Rhodium at the silicon position (Rh(Si)) in 4H-SiC (4H polytype, charge 0, spin 1/2, on the hexagonal site of Si, about Cs symmetry, nucleus: Si with 4 C at 1.84 to 1.89 Å, 3.12 Å from the atom with the most spin, mean of 2 alike) was studied in HSE (remark: the isotropic part lacks core polarization), where its isotropic ²⁹Si hyperfine coupling a equals 11.7 MHz and its axial ²⁹Si hyperfine coupling b (A∥ = a + 2b) equals -0.50 MHz.